DFT results

TiVSi$_{4}$(010) [Amm2], thickness t = 3.5 Å by DFT-PBEsol -> avg. NN distance r$_{NN}$ 2.451 Å, film thickness (nucleus to nucleus) 2.768 Å, smallest interatomic separation 2.381 Å
InGaPSb [P3m1], (11-20) surface, 6.4 Å film by DFT-PBE -> avg. NN distance r$_{NN}$ 2.524 Å, film thickness (nucleus to nucleus) 5.195 Å, smallest interatomic separation 2.373 Å
HfPdAl(110) [F$\bar{4}$3m], thickness t = 6.5 Å by DFT-PBEsol -> avg. NN distance r$_{NN}$ 2.551 Å, film thickness (nucleus to nucleus) 4.275 Å, smallest interatomic separation 2.521 Å
Sb2Te3 [Pnma], sheet, 1 layer by PBE+D3(BJ) -> avg. NN distance r$_{NN}$ 2.920 Å, thickness t measured between outermost atomic centres 6.639 Å, cell length a 4.243 Å, cell parameter along the b axis 10.25 Å
InGa$_{2}$Al$_{2}$Sb$_{5}$(11$\bar{2}$0) [R3m], thickness t = 6.6 Å by DFT-PBEsol -> avg. NN distance r$_{NN}$ 2.673 Å, film thickness (nucleus to nucleus) 5.232 Å, smallest interatomic separation 2.632 Å
InAlN$_{2}$(010) [Pmc2$_{1}$], thickness t = 17.3 Å by DFT-PBEsol -> avg. NN distance r$_{NN}$ 1.949 Å, film thickness (nucleus to nucleus) 15.12 Å, smallest interatomic separation 1.885 Å
GeSiO$_{4}$(100) [Cmmm], thickness t = 6.1 Å by DFT-r2SCAN -> avg. NN distance r$_{NN}$ 1.738 Å, film thickness (nucleus to nucleus) 5.787 Å, smallest interatomic separation 1.657 Å
CrB-type NiB(001), thickness t = 5.9 Å by DFT-PBEsol -> avg. NN distance r$_{NN}$ 1.920 Å, film thickness (nucleus to nucleus) 4.355 Å, smallest interatomic separation 1.787 Å
AcN(10$\bar{1}$0) [P6$_{3}$mc], thickness t = 3.7 Å by DFT-r2SCAN -> avg. NN distance r$_{NN}$ 2.407 Å, film thickness (nucleus to nucleus) 1.534 Å, smallest interatomic separation 2.407 Å
IrO2 [P42/mnm], (001) surface, 4.7 Å film by DFT-PBEsol -> avg. NN distance r$_{NN}$ 1.895 Å, film thickness (nucleus to nucleus) 3.084 Å, smallest interatomic separation 1.868 Å
ZrTa$_{2}$C$_{3}$(001) [Immm], thickness t = 9.6 Å by DFT-PBE -> avg. NN distance r$_{NN}$ 2.215 Å, film thickness (nucleus to nucleus) 8.145 Å, smallest interatomic separation 2.126 Å
FeNiZnSn [P4mm], (110) surface, 6.4 Å film by DFT-PBE -> avg. NN distance r$_{NN}$ 2.544 Å, film thickness (nucleus to nucleus) 5.000 Å, smallest interatomic separation 2.437 Å
TaNbC$_{2}$(11$\bar{2}$0) [P$\bar{6}$m2], thickness t = 3.7 Å by DFT (LDA) -> avg. NN distance r$_{NN}$ 2.042 Å, film thickness (nucleus to nucleus) 2.872 Å, smallest interatomic separation 1.986 Å
Si2CGe [Cm], (010) surface, 3.5 Å film by DFT-PBEsol -> avg. NN distance r$_{NN}$ 1.938 Å, film thickness (nucleus to nucleus) 3.529 Å, smallest interatomic separation 1.801 Å
Ni, (10-10) film, about 9 Å thick, with Au for the outermost Ni by DFT-PBE -> avg. NN distance r$_{NN}$ 2.471 Å, thickness t measured between outermost atomic centres 7.963 Å, shortest interatomic distance between a substituted site and the remainder of the film 2.652 Å
SnSiO$_{4}$(100) [C2], thickness t = 5.0 Å by DFT-PBE -> avg. NN distance r$_{NN}$ 1.743 Å, film thickness (nucleus to nucleus) 4.605 Å, smallest interatomic separation 1.599 Å
Ga$_{2}$PSb(11$\bar{2}$0) [P3m1], thickness t = 4.1 Å by DFT-PBE -> avg. NN distance r$_{NN}$ 2.398 Å, film thickness (nucleus to nucleus) 2.992 Å, smallest interatomic separation 2.318 Å
Ta$_{2}$CN(100) [Imm2], thickness t = 4.5 Å by DFT-PBEsol -> avg. NN distance r$_{NN}$ 2.082 Å, film thickness (nucleus to nucleus) 2.802 Å, smallest interatomic separation 2.011 Å
MoW$_{3}$S$_{8}$, isolated sheet by DFT-PBE -> avg. NN distance r$_{NN}$ 2.417 Å, thickness t measured between outermost atomic centres 3.140 Å, cell length a 6.372 Å, average distance from W to its 6 nearest neighbors 2.418 Å, average distance from Mo to its 6 nearest neighbors 2.419 Å
TaWSe$_{4}$ [C2/m], isolated sheet, 1L by PBE+D3(BJ) -> avg. NN distance r$_{NN}$ 2.556 Å, thickness t measured between outermost atomic centres 3.401 Å, cell length a 3.367 Å, cell parameter along the b axis 5.840 Å
wurtzite MgSe [P63mc], (10-10) surface, 11.0 Å film by DFT-PBEsol -> avg. NN distance r$_{NN}$ 2.516 Å, film thickness (nucleus to nucleus) 8.960 Å, smallest interatomic separation 2.450 Å
NbSiAs(100) [P4/nmm], thickness t = 5.2 Å by DFT-PBEsol -> avg. NN distance r$_{NN}$ 2.568 Å, film thickness (nucleus to nucleus) 3.469 Å, smallest interatomic separation 2.457 Å
LaMn$_{2}$Ge$_{2}$(101) [I4/mmm], thickness t = 7.5 Å by DFT-PBEsol -> avg. NN distance r$_{NN}$ 2.505 Å, film thickness (nucleus to nucleus) 6.360 Å, smallest interatomic separation 2.350 Å
Al$_{4}$As$_{3}$Sb(010) [Cm], thickness t = 10.3 Å by DFT-r2SCAN -> avg. NN distance r$_{NN}$ 2.464 Å, film thickness (nucleus to nucleus) 9.106 Å, smallest interatomic separation 2.406 Å
TaNO(001) [C2/m], thickness t = 19.2 Å by DFT-PBEsol -> avg. NN distance r$_{NN}$ 1.940 Å, film thickness (nucleus to nucleus) 17.47 Å, smallest interatomic separation 1.870 Å
InGaAlAs$_{3}$(11$\bar{2}$0) [P3m1], thickness t = 10.3 Å by DFT-PBEsol -> avg. NN distance r$_{NN}$ 2.477 Å, film thickness (nucleus to nucleus) 9.115 Å, smallest interatomic separation 2.430 Å
wurtzite GaAs(11$\bar{2}$0), thickness t = 4.0 Å by DFT-PBEsol -> avg. NN distance r$_{NN}$ 2.391 Å, film thickness (nucleus to nucleus) 2.450 Å, smallest interatomic separation 2.391 Å
AuSbS$_{2}$ [P4mm], isolated sheet, N = 3 layers by PBE+D3(BJ) -> avg. NN distance r$_{NN}$ 2.507 Å, thickness t measured between outermost atomic centres 8.525 Å, average layer-to-layer distance 3.646 Å
Sr$_{2}$ScVO$_{6}$(100) [I4/m], thickness t = 8.3 Å by DFT-PBEsol -> avg. NN distance r$_{NN}$ 1.967 Å, film thickness (nucleus to nucleus) 7.649 Å, smallest interatomic separation 1.699 Å
orthorhombic OsB$_{2}$(100), thickness t = 4.3 Å by DFT-PBE -> avg. NN distance r$_{NN}$ 1.880 Å, film thickness (nucleus to nucleus) 2.768 Å, smallest interatomic separation 1.720 Å
InGaAsSb(11$\bar{2}$0) [R3m], thickness t = 6.6 Å by DFT-PBE -> avg. NN distance r$_{NN}$ 2.609 Å, film thickness (nucleus to nucleus) 5.242 Å, smallest interatomic separation 2.507 Å
SiO$_{2}$(110) [I$\bar{4}$], thickness t = 18.8 Å by DFT-PBE -> avg. NN distance r$_{NN}$ 1.611 Å, film thickness (nucleus to nucleus) 18.27 Å, smallest interatomic separation 1.526 Å